{"compound": "MoHF₅ + SiH₄ → MoH₂F₄ + SiH₃F (gas-phase ligand exchange)", "method": "ωB97X-D3(BJ)", "remark": "a species has a lower, rearranged form", "298 K reaction entropy at 1 bar [J/(mol K)]": 17.8, "ΔZPE_rxn [kJ/mol]": 1.1}